First-principles data

Compound	Symmetry	Case	Theory	Result
Ge13Sn	I-4m2	-	HSE06 hybrid DFT	calculated smallest direct gap 0.429 eV
La3In2Ga	P-3m1	+1.5% uniaxial strain along [11-20], other dimensions held	HSE06 hybrid DFT	lowest optical phonon at the zone centre (negative if imaginary) 61.76 cm⁻¹